{"formula": "ordered Sn1.5Ge2.5Pb3", "sg": "No. 8", "xc": "DFT (r2SCAN)", "mean distance from the Pb site to its 4 nearest neighbours [Å]": 2.865}
{"formula": "ordered Pb2HgSe0.5Te2.5", "sg": "No. 8", "xc": "DFT (r2SCAN)", "mean distance from the Pb site to its 4 nearest neighbours [Å]": 3.139}
{"formula": "Pb5 S2 Te4 Zn1", "sg": "No. 8", "xc": "DFT (r2SCAN)", "mean distance from the Pb site to its 4 nearest neighbours [Å]": 3.087}
{"formula": "Ge3 Pb5 Sn8", "sg": "No. 6", "xc": "DFT (r2SCAN)", "mean distance from the Pb site to its 4 nearest neighbours [Å]": 2.860}